According to r2SCAN meta-GGA, a neutral Pt-on-W antisite (next to 8 Pt and 4 W) in WPt (space group Amm2) (36-atom cell, Pt-rich) has an E_form of 0.28 eV.

At the r2SCAN meta-GGA level, Nb4Mo5 (space group P-3m1) shows an electronic DOS in a window of about ±0.4 eV centered on the Fermi energy of 0.547 states/eV per atom.

At the LAK level, the (11-20) surface of BaAgBi (space group P63/mmc) (9.8 Å film) shows an ionization energy of 3.55 eV.

At the AM05 level, La4Au2Ag3 (space group P-3m1) shows an electronic DOS in a window of about ±0.4 eV centered on the Fermi energy of 0.749 states/eV per atom.

According to HSE06 hybrid DFT, CaSnF6 (space group Fm-3m) has a calculated energy band gap of 8.03 eV.

According to vdW-DF2, a neutral As vacancy (site 1 of 3) in In7As5Sb2 (space group Immm) (28-atom cell, from the pure elements) (remark: doubtful: it includes the strain energy of another functional's geometry) has an E_form of -0.08 eV.

At the DFT (PBEsol) level, ScCuGe (space group P-62m) shows an electronic DOS in a window of about ±0.4 eV centered on the Fermi energy of 0.228 states/eV per atom.

At the optB88-vdW level, a neutral In-on-Ga antisite (site 1 of 3) in InGa3Al2As6 (space group Pm) (48-atom cell) shows a calculated largest Eg near the Fermi energy of 0.427 eV and a calculated energy gap between occupied and unoccupied states of 0.427 eV.

According to vdW-DF3-opt1, a (0001)-oriented surface of Au3Cu3Ga (space group P63/m) (4.5 Å film) has an electronic DOS in a window of about ±0.2 eV centered on the Fermi energy of 0.330 states/eV per atom.

According to r2SCAN meta-GGA, a neutral native Ta interstitial in Sr2TaNbO6 (space group P4/mmm) (30-atom cell) has an electronic DOS in a window of about ±0.4 eV centered on the Fermi energy of 0.270 states/eV per atom.

According to r2SCAN meta-GGA, the (10-10) surface of Ta2NiAl3 (space group P63/mmc) (13.2 Å film) has an electronic DOS in a window of about ±0.2 eV centered on the Fermi energy of 0.526 states/eV per atom.

At the r²SCAN+D3(BJ) level, a (11-20)-oriented surface of MgBe2Zn2S5 (space group R3m) (5.5 Å film) shows a calculated energy band gap of 3.06 eV.

At the SevenNet-l3i5 (machine-learned potential) level, V3Cr4 (space group R3m) shows an elastic stiffness constant C44 of 61.32 GPa, a Poisson's ratio from the Hill-averaged bulk and shear moduli of 0.374, a longitudinal sound velocity vl (polycrystalline) of 6.839 km s⁻¹, an isotropic aggregate VS of 3.071 km s⁻¹ and a Debye temperature from elastic wave velocities of 447.5 K.

According to r2SCAN meta-GGA, SrCa2Te3 (space group P-3m1) has an a of 4.588 Å and a c of 11.24 Å.

According to WC, Ca4Pt3 (space group R-3m) has a calculated energy band gap of 0.00 eV.

According to r2SCAN meta-GGA, a (001)-oriented surface of tetragonal PdF2 (6.9 Å film) has a work function Φ of 5.34 eV.

According to HISS, a (001)-oriented surface of GaAlP2 (space group P21/m) (6.4 Å film) (remark: doubtful: it includes the strain energy of another functional's geometry) has a specific surface energy of 0.73 J/m2.

According to v2-sregTM, an ultrathin sheet of PtSe2 (space group R-3m) (2 layers) has a conduction band minimum below the vacuum level of 4.56 eV.

At the r2SCAN meta-GGA level, a (0001)-oriented surface of Mn (space group P63/mmc) (9.9 Å film) shows a work function Φ of 5.20 eV. When Mn (bcc) is measured, the work function is 4.1 eV.

At the r²SCAN+rVV10 level, a substitutional Ag impurity at the Pt site (site 1 of 4) in La3YPt8 (space group Cm) (1 in 24) shows an energy of substitution of 1.59 eV.

At the r²SCAN+SOC level, a (100)-oriented surface of SrCuGaN (space group P4/nmm) (3.7 Å film) (remark: doubtful) shows a work function Φ of 2.35 eV.

According to PET-OMat-S (machine-learned potential), a substitutional P impurity at the Se site (next to 1 Cu) in CsLa2CuSe4 (space group Cmcm) (1 in 16) has an energy of substitution of 1.89 eV.

According to DFT (PBEsol), a (110)-oriented surface of WIr3Co2 (space group C2/m) (10.1 Å film) has a magnetic moment of 0.44 Bohr magnetons per atom.

According to DFT (PBEsol), a substitutional Au impurity at the Fe site in L12 FePd3 (1 in 8) has an a of 3.839 Å, an average distance from the dopant site to its 12 nearest neighbors of 2.769 Å and a relative change in mean atomic volume of 1.000 %.